DFT results

Compound  Symmetry  Case  Functional  Remark  Result
the reaction SiF* + H* → HF* + Si* on Si-terminated PtSi(011) (axes b < a < c)  -  -  rev-vdW-DF2  not checked against measurements  ΔE_rxn (species adsorbed separately) 1.94 eV
CH3CH2CHC adsorbed on the Ni/Si-terminated NiSi(111) surface  -  -  rev-vdW-DF2  this method missed its lab check  ΔE_form (ref. CH4(g) and H2(g)) 2.94 eV
Si  Fd-3m  ordered alloy with Bi on 1 of 16 Si sites, neutral Si15Bi cell of symmetry F-43m, in tension along [111], other stresses relaxed  RPBE  not checked against measurements; earlier instabilities weren't tested  ideal tensile strength (ITS, first local maximum in true stress) 13.1 GPa; critical engineering strain ε_c at peak tensile stress 16.4 %; solute-induced relative change in the host's ideal strength in tension -28.5 %
monoclinic hafnium dioxide  P2_1/c  Hf-site Au, charge -3, atom: O with 3 Hf at 2.04 to 2.15 Å, 2.4 Å from the defect  r2SCAN  -  ground-state q_Bader(O) -1.31 e; shift in the QTAIM atomic charge of O from its value in the defect-free crystal 0.04 e
Ta_Al in CuAl2(001) (θ phase, Al termination, depth 2.3 Å)  -  -  BEEF-vdW on rescaled rev-vdW-DF2 geometries  the same calculation in rev-vdW-DF2 missed its lab check on pure metals  substitutional formation energy E_form (Ta supplied by solid tantalum, Al removed to solid aluminum) 0.63 eV; E_seg (vs. equivalent site 4.7 Å deep, negative when this site is preferred) 0.22 eV
gaseous Ga(dmae)  -  name: (2-dimethylaminoethoxo)gallium  ωB97M-V//ωB97X-D3(BJ)  -  E(cation//cation) − E(cation//neutral) -0.43 eV
a free-standing (101) film of 6 cation layers cut from rutile (P42/mnm) TiO2  -  2×1 cell, with 2 HF taken up on each face per 50 Å² cell  one-shot HSE06 on r2SCAN+rVV10 orbitals and geometries  not checked against measurements; sensitive to the arrangement of H; one-shot gaps come out too wide in this compound; the k-mesh can miss a band edge  bulk-referenced electron affinity (average of the two surfaces) 4.59 eV
amorphous InGaZnO4 (a-InGaZnO4)  -  O atom (bonded to 1 In, 1 Ga and 1 Zn; 2.88 Å from the defect) at an O vacancy holding one H (charge +1; as H on metal; the missing O was bonded to 2 In, 1 Ga and 1 Zn; nearest metals Ga at 2.0 Å, In at 2.3 Å, Zn at 2.3 Å, In at 2.4 Å and Zn at 3.3 Å)  HSE06 on r2SCAN geometries  such values missed their lab check; a learned potential made the glass  electric quadrupole coupling constant C_Q of the O-17 nucleus 4.45 MHz
ruthenium monoaluminide  Pm-3m  Al-site S  r2SCAN  not checked against measurements  relative formation energy of S (most stable site = 0) under extreme Ru-rich conditions, at which a native defect forms at no energy cost 0.00 eV; relative formation energy of S (most stable site = 0) under extreme Al-rich conditions, at which a native defect forms at no energy cost 0.00 eV; formation energy relative to the most stable S site, at the midpoint of the chemical potential range 0.00 eV
amorphous In-Ga-Zn-O (In:Ga:Zn = 3:1:2)  -  In atom (bonded to 6 O; 2.66 Å from the defect) at an O vacancy (charge 0; the missing O was bonded to 3 In and 1 Zn; nearest metals Zn at 1.5 Å, In at 2.0 Å, In at 2.4 Å, In at 2.7 Å and In at 3.4 Å)  r2SCAN  such values missed their lab check, which had only other elements; a learned potential made the glass; includes a lasting rearrangement of the glass  ¹¹⁵In quadrupole coupling C_Q (eQV_zz/h) 107 MHz; EFG asymmetry parameter η 0.77
amorphous In-Ga-Zn oxide (In:Ga:Zn = 1:3:6)  -  Zn atom (bonded to 5 O at 1.94 to 2.25 Å), defect-free, quenched sample 1  r2SCAN with semicore states  such values missed their lab check; a learned potential made the glass  ⁶⁷Zn C_Q -20.7 MHz
α-gallium mononitride  -  N-site B, RTA at 300 K, 1×10²⁰ cm⁻³ defects in the +4 charge state, B displaced on relaxation into an interstitial–vacancy-like pair, without phonon–carrier scattering  r2SCAN + T-matrix and Boltzmann transport  this method missed its lab check on dopants that give free carriers; the defect's scattering is probably a little low; rough, as a distortion around the defect is nearly unstable  frequency below which phonons carry 50% of the heat 1.3 THz; Λ_ph at 50% cumulative κ_ph 1400 nm